Computed values

Crystal, Symmetry, Theory, Formation energy from the elements [eV atom⁻¹]
Ca3GeTe4, R3m, r²SCAN+rVV10, -1.4
PbHf(BO3)2, R-3, r²SCAN, -2.7
LaNiP, P-6m2, r²SCAN+rVV10, -1.3
NaOs2O5Cl2, Amm2, r²SCAN, -1.2
Ta2SbS4, R3m, r²SCAN, -1.0
K2SnBi, P4/mmm, r²SCAN+rVV10, -0.3
GaRhO3, P63/mmc, r²SCAN, -1.5
TiNb2Ge2, Pmc21, r²SCAN, -0.6
glaserite-type Rb3Lu(PO4)2, -, r²SCAN, -2.8
KMn2SbSe, C2/m, r²SCAN+rVV10, -0.7
Rb3As2Cl9, P-3m1, r²SCAN+rVV10, -1.6
LiInI, P-1, r²SCAN, -0.8
CaAuZn, Pnma, r²SCAN+rVV10, -0.6
K2MgP, P4/nmm, r²SCAN+rVV10, -0.5
SrCaZr2O6, P42mc, r²SCAN, -3.6
EuPaS4, I41/amd, r²SCAN, -1.9